Q: What does r2SCAN meta-GGA give for YScMnNiIr in P2/c (NM calculation)?
A: The mass per unit volume is 8.38 g/cc, the E_coh per atom is 4.95 eV/atom and the D(E_F) is 1.099 per eV per atom.

Q: What does r2SCAN meta-GGA give for BaHgGe2O6 in Pbcn?
A: The mass per unit volume is 5.99 g/cc, the formation energy ΔE_cp relative to the most competing phases is 55 meV/atom and the E_coh per atom is 4.57 eV/atom.

Task: estimate the r2SCAN+U result for Fe3O4 in C2/m.
Answer: mass per unit volume 5.02 g/cc
As measured, Fe3O4 (Fd-3m) has a density of 5.2 g/cm³ (293 K).

Task: estimate the r2SCAN+rVV10 result for Mn3AlAs3 in P3m1.
Answer: mass per unit volume 4.70 g/cc, formation energy ΔE_cp relative to the most competing phases 70 meV/atom, E_coh per atom 3.73 eV/atom and D(E_F) 0.13 per eV per atom